First-principles data

Within PBEsol, the amorphous phase of Ta<sub>72</sub>C<sub>18</sub>N<sub>10</sub> (amorphized by a melt-quench cycle) (remark: a learned potential made the glass) is found to have a typical nearest-neighbor distance r<sub>NN</sub> among N atoms of 3.38 Å, a typical N–C distance (closest C to each N) of 2.99 Å, a typical N–Ta distance (closest Ta to each N) of 2.07 Å, a typical nearest-neighbor distance r<sub>NN</sub> among C atoms of 3.14 Å, a typical C–Ta distance (closest Ta to each C) of 2.12 Å and a typical nearest-neighbor distance r<sub>NN</sub> among Ta atoms of 2.76 Å.
Within PBEsol, amorphous Ru72Ta18N10 (melt-quenched) (remark: a learned potential made the glass) is found to have a typical nearest-neighbor distance r<sub>NN</sub> among N atoms of 2.78 Å, a typical N–Ta distance (closest Ta to each N) of 2.08 Å, a typical N–Ru distance (closest Ru to each N) of 2.02 Å, a typical nearest-neighbor distance r<sub>NN</sub> among Ta atoms of 3.08 Å, a typical Ta–Ru distance (closest Ru to each Ta) of 2.58 Å and a typical nearest-neighbor distance r<sub>NN</sub> among Ru atoms of 2.52 Å.